DFT results

At the r2SCAN level, Au on Si's site in alpha-quartz SiO2 (space group P3221) (charge -3) shows a Bader charge of Si (one atom 3.8 Å from the defect's centre) of 3.23 e.

At the r2SCAN level, Si_{Cu} in fcc Cu (remark: the same calculation in PBEsol missed its lab check) shows an isotropic principal value of the elastic dipole (positive if it expands the crystal) of 0.8 eV.

According to r2SCAN, O at the Ru(0001)/Ta-terminated WC-type TaN(0001) coincidence interface (energetically preferred interstitial site, solute coverage of one atom per 1.01 nm², surface unit cells matched 16:13, relative rotation 13.9°, 2.2% and 2.2% strain on TaN) (remark: not checked against measurements; an idealized interface, with no sites tried inside the TaN) has a segregation energy from an interstitial site in bulk Ru (negative if bound) of -3.89 eV.

According to LC-ωPBE-D3(BJ)/SMD//B3LYP-D4 with no outer waters, the aqueous conversion of [In(C2H8N2)(H2O)4]³⁺ (octahedral, singlet, ligand bound by 2 amine N) to [In(C2H9N2)(OH)(H2O)4]³⁺ (octahedral, singlet, ligand bound by 1 amine N, protonated at amine N) (balanced by liquid water; ligand, in any protonation state: ethylenediamine) (remark: not checked against measurements) has a standard Gibbs energy change at 25 °C of 17.3 kJ/mol.

According to r2SCAN, an O atom (bonded to 3 In; 2.72 Å from the defect) at an O vacancy (charge +2; the missing O was bonded to 4 In; nearest metals In at 2.1 Å, In at 2.5 Å, In at 2.6 Å, In at 2.7 Å and Zn at 3.6 Å) in amorphous In-Ga-Zn oxide (In:Ga:Zn = 2:1:1) (remark: not checked against measurements; a learned potential made the glass; without the cell's charged background, about 0.2 eV higher per unit of positive charge; with the core hole its sign may differ) has an initial-state O 1s binding-energy shift (relative to its element's mean in the defect-free film) of 0.17 eV and an initial-state O 1s binding-energy shift (relative to the same atom without the defect) of 0.53 eV.

According to BEEF-vdW on rescaled rev-vdW-DF2 geometries, a single I_Si defect 4.4 Å beneath the Si-terminated t-WSi₂(112) surface (remark: the same calculation in rev-vdW-DF2 missed its lab check on pure metals) has a substitution energy (I taken from gaseous HI minus ½ H2, Si returned to solid Si) of 4.50 eV.

According to r2SCAN + Landauer transport, the [12̄10]-tilt symmetric grain boundary on (101̄8) in hcp-Ru (remark: this method missed its lab check) has a specific resistance of 0.689 fΩ m², a mean electron reflection probability of 54.2 % and a Landauer conductance per area of 0.7869 ×10¹⁵ S/m².

According to r2SCAN+rVV10, one N2 molecule in amorphous HfO2 (at one cell's bottleneck, centred 1.35 Å from the nearest atom of the undisturbed glass, closest contact N to O 2.12 Å) (remark: not checked against measurements; a learned potential made the glass; bonds of the glass change; for the intact gas, which may also react with the glass; the gas reacts beyond the saddle; a lower path may be missing) has a barrier to permeation (highest point of the easiest path through the glass, relative to the free gas) of 6.20 eV, a barrier to diffusion (highest point of the easiest path through the glass, relative to the lowest site) of 4.57 eV and a zero-point correction to the barrier to permeation of 0.08 eV.

According to r2SCAN+rVV10, the reaction Si-H* + GeCl4 → Si-Cl* + GeHCl3 on 2×1-reconstructed Si(100) with both atoms of each dimer terminated by one H apiece (cell footprint 1.18 nm²) (remark: not checked against measurements) has a reaction energy (from the separated reactants to the adsorbed products) of -0.66 eV, a reaction energy (from the separated reactants to the separated products) of -0.39 eV and a desorption energy of the gaseous product of 0.27 eV.

According to PBEsol, B33 PtHf (space group Cmcm) (at the r2SCAN equilibrium geometry, lattice constants ordered a < c < b) (remark: the lattice has imaginary phonons at 295 K in one or more functionals) has a ballistic conductance per area (across the (001) plane) of 0.378 ×10¹⁵ S/m², a ballistic conductance per area (across the (100) plane) of 0.496 ×10¹⁵ S/m², a ballistic conductance per area (across the (010) plane) of 0.416 ×10¹⁵ S/m², a ballistic conductance per area (across the (110) plane) of 0.495 ×10¹⁵ S/m², a ballistic conductance per area (across the (101) plane) of 0.493 ×10¹⁵ S/m² and a ballistic conductance per area (across the (011) plane) of 0.386 ×10¹⁵ S/m².

At the r2SCAN level, host-network oxygen near the interface of a-InGaZn₄O₇ covered by a-Al₂O₃ (1.9 Å into the amorphous Al2O3 from interface 1, total charge +1, reaction: O-H → H on another O, sought towards the channel's middle) (remark: one path at one site in one model; not checked against measurements) shows a forward barrier of 1.57 eV.

At the rev-vdW-DF2 level, surface decomposition of CH₃CH(CH₃)O* to CH₃CHCH₃* + O* on the Si termination of TiSi₂(111) in the C54 phase shows a C-O distance in the transition state (breaking bond) of 2.31 Å, a magnitude of the transition state's imaginary frequency (rigid slab) of 192 cm-1, a net Bader charge on the adsorbate in the transition state of -1.14 e and a zero-point correction to the forward barrier of -0.13 eV.

According to ωB97M(2) with measured sublimation enthalpies, the Ir deposition reaction IrH(PF₃)₄ (g) + 1/8 (CH₃)₃CNH₂ (g) → Ir (s) + 4 PF₃ (g) + 1/2 CH₄ (g) + 1/8 NH₃ (g) (remark: the same calculation in ωB97M-V missed its lab check) has a reaction enthalpy at 298 K of 2.78 eV.

At the rev-vdW-DF2 level, an adlayer of atomic Br on Mo(110) (1.12 nm² cell) shows a work function (5.3 per nm²) of 4.43 eV, a mean Bader charge per adsorbate (5.3 per nm²) of -0.50 e, a work function (6.2 per nm²) of 4.38 eV, a mean Bader charge per adsorbate (6.2 per nm²) of -0.49 e, a work function (7.1 per nm²) of 4.40 eV and a mean Bader charge per adsorbate (7.1 per nm²) of -0.48 e.

According to HSE06 on r2SCAN+rVV10 geometries, layered hexagonal AlN doped with 4.17 cat% Er, held flat (0 GPa, Al₄₆Er₂N₄₈ quasirandom supercell, single configuration) (remark: not checked against measurements) has an energy relative to the wurtzite phase of 218.1 meV per formula unit.

According to ωB97M-V//ωB97X-D3(BJ), the gas-phase dissociative electron attachment e⁻ + SnCl2(NMe2) → SnCl2 + NMe2⁻ (remark: not checked against measurements) has a thermochemical threshold energy at 0 K of 0.56 eV.

According to LAK + Boltzmann transport with a constant mean free path, Bi₃Ba₄ (space group I4̄3d) (r²SCAN geometry) (remark: the same calculation in r2SCAN missed its lab check; without dispersion, so weakly bound layers or chains may lie too far apart) has an apparent carrier density from the size of the mean Hall coefficient at 295 K of 0.421 ×10²² cm⁻³ and a Hall mobility at 295 K per nm of mean free path of 3.33 cm²/(V s).

At the r2SCAN level, a Ga atom (neighbours O at 1.86, 1.87, 1.90, 1.95 and 2.17 Å; nearest metal In at 3.04 Å; 2.59 Å from the defect) at interstitial H (charge +1; as a hydroxyl; nearest metals Ga at 2.4 Å, Ga at 2.6 Å, Zn at 2.6 Å, Zn at 2.9 Å and Ga at 3.0 Å) in reduced-density amorphous InGaZnO₄ (ρ = 5.53 g cm⁻³) (remark: such values missed their lab check; a learned potential made the glass) shows a quadrupole coupling C_Q of ⁷¹Ga of 29.0 MHz and a field-gradient asymmetry η of 0.07.

According to r2SCAN, Ti substituting for Hf in a TiN(001)/monoclinic HfO₂(010)/TiN(001) stack carrying 3.7 extra O atoms per nm² (7-fold O-coordinated site in m-HfO₂, 10.6 Å from the electrode's outermost plane at interface 2, 9.4×10¹³ cm⁻²) (remark: one site in one model; not checked against measurements) has a formation energy at the electrode's Fermi level (against hcp Ti and hcp Hf) of 1.79 eV.

At the HSE06-D3//r2SCAN+rVV10 level, CF2 adsorbed on amorphous Al2O3 with 7.2 F per nm² (coverage 0.90 per nm², intact) (remark: not checked against measurements; one small patch, and a learned potential made the glass; the surface is metastable, as it has a lower form; at best metastable, as a reacted form is lower in r2SCAN+rVV10) shows an adsorption energy (negative if bound) of -1.06 eV.

At the CCSD(T)//PBE0-D3(BJ) level, the gas-phase reaction Bi(iBu)3 → Bi(iBu)2 + iBu (remark: not checked against measurements) shows a bond dissociation enthalpy at 298 K of 209.8 kJ/mol.

At the r2SCAN level, a vacancy of O in MgO (space group Fm-3m) (in its lowest form at each charge) (remark: not checked against measurements) shows a relaxation volume (charge 0) of 2.2 Å³, a slope of the formation energy with tensile biaxial strain in the (001) plane (charge 0) of -32 meV/% and a slope of the formation energy with tensile strain under uniaxial stress along [110] (charge 0) of -15 meV/%.

According to scalar-relativistic r2SCAN, a pair of neutral H and Ne atoms in vacuum (for the lowest-energy unrestricted determinant found) has a net number of unpaired spins (2 Å apart) of 1, a net number of unpaired spins (2.2 Å apart) of 1 and a net number of unpaired spins (2.4 Å apart) of 1.

At the PBE0-D3(BJ)//ωB97X-D3(BJ) level, the gas-phase ion-pair formation e⁻ + Ru(C6H6)(C4H6) → Ru(C6H6)⁻ + 1,3-C4H6⁺ + e⁻ (ligand: butadiene) (remark: not checked against measurements) shows a thermochemical threshold energy at 0 K of 11.72 eV.